Simulation summary

compound  space group  system  theory  remark  result
Zn2La2O5  No. 62  native Zn interstitial (Zn_{i})  HSE06 hybrid DFT  further charges may be stable  (0/2+) charge transition level above the VBM 2.38 eV; (0/2+) charge transition level below the CBM 1.02 eV
AuCuF5  No. 2  (0 1 0) slab, top layer a half layer of Au, then F, from the bulk band edges  HSE06 hybrid DFT  -  electron affinity χ 6.05 eV